Simulation summary

| formula | space group | case | method | result |
|---|---|---|---|---|
| trigonal MnTiSe$_{4}$ | P$\bar{3}$m1 | - | DFT-r2SCAN | rigidity modulus 16 GPa; modulus of elasticity 40 GPa |
| tetragonal GdMgSn | I4/mmm | (001)-oriented surface | DFT-r2SCAN | work function Φ 3.09 eV |
| LaRu2C2 | Fddd | - | phonons alone in r²SCAN, at 300 K | electron λ$_{mfp}$ (300 K, r2SCAN, any SOC correction applied) 2.4 nm; phonon contribution to the electrical resistivity at 300 K 78.33 micro-ohm cm |
| LiMnTiO4 | Imma | - | r²SCAN+U | bulk modulus 125 GPa |
| RhNbO4 | C2/m | - | DFT-r2SCAN | total magnetic moment per atom 0.00 μB per atom |
| Cs4MgF6 | R-3c | - | r²SCAN+rVV10 | density 4.71 g/cm^3; formation energy ΔE$_{cp}$ relative to the most competing phases 19 meV atom⁻¹; E$_{coh}$ per atom 4.14 eV atom⁻¹ |
| Mg2ZnBN3 | P63/mmc | - | DFT-r2SCAN | density 3.28 g/cm^3; formation energy ΔE$_{cp}$ relative to the most competing phases 6 meV atom⁻¹; E$_{coh}$ per atom 4.50 eV atom⁻¹ |
| monoclinic Cd$_{4}$GeSe$_{6}$ | Cc | - | DFT-r2SCAN | maximum directional lattice thermal conductivity at 300 K from the Boltzmann transport equation with r2SCAN 1.03 W/m-K |
| orthorhombic indium vanadate (InVO$_{4}$) | Cmcm | - | DFT-HSE06 | theoretical smallest direct gap 4.71 eV |
| orthorhombic K$_{2}$PdS$_{2}$ | Immm | - | DFT-HSE06 | theoretical smallest direct gap 2.82 eV |
| Zr3BeN | Cmcm | - | DFT-r2SCAN | cell volume per atom 16.2 A^3/atom |
| rhombohedral CaHf(BO$_{3}$)$_{2}$ | R$\bar{3}$ | - | Meep, on r²SCAN with the gap of HSE06 | metalens zone efficiency at 365 nm 35.8 % |